DFT results

According to r²SCAN+rVV10, H<sub>2</sub>S(ads) on surface-fluorinated α-phase Al<sub>2</sub>O<sub>3</sub>(0001) with 15.3 bridging F per 100 Å² (coverage 0.73 × 10¹⁴ cm⁻², molecular state) has a shortest nonbonded S···F distance between adsorbate S and surface F of 3.11 Å and a largest change in sulfur-hydrogen bond length on adsorption of 0.001 Å.